Computed values

When the (101) surface of Hf4NiAl (P4/mcc) (8.1 Å film) is calculated with r²SCAN, the density of electronic states g(E) within roughly 0.2 eV on either side of the Fermi level is 0.980 states/eV per atom. We ran PBEsol on ScZrFeSiGe (#8) and found that its heat of formation is -0.8 eV per atom. We ran LDA on Hf replacing U in UIr₂Si₂ (#139) (1 in 6) (remark: doubtful: it includes the strain energy of another functional's geometry) and found that its energy of substitution is -0.7 eV. We ran PET-OMat-S (machine-learned potential) on SrRh₃Zn₂ (#191) and found that its GH is 53.10 GPa, its VRH Young's modulus is 137.6 GPa, its elastic stiffness coefficient c11 is 174.1 GPa, its elastic stiffness coefficient c12 is 83.73 GPa, its elastic stiffness coefficient c13 is 67.25 GPa and its elastic stiffness coefficient c33 is 225.3 GPa. When V substituting for Zr in MgZrF6 (Fm-3m) (1 in 4) is calculated with M05-2X, the total spin moment ms of the cell is 1 μB and the highest spin magnetic moment among all atomic sites is 1.031 μB. We ran r2SCAN+SOC on Ca₂Pd₄InSn(101̄0) surface (#164) (7.9 Å film) and found that its WF is 3.4 eV. We ran r²SCAN on the neutral H interstitial in La₂FeAlO₆ (#148) (40-atom cell) (remark: not the ground state) and found that its total spin moment ms of the cell is 19 μB and its highest spin magnetic moment among all atomic sites is 3.988 μB. We ran PBEsol on Bi substituting for Ti in orthorhombic CaTiO3 (Pnma) (1 in 8) (remark: doubtful) and found that its total spin moment ms of the cell is 0.091 μB and its highest spin magnetic moment among all atomic sites is 0.013 μB.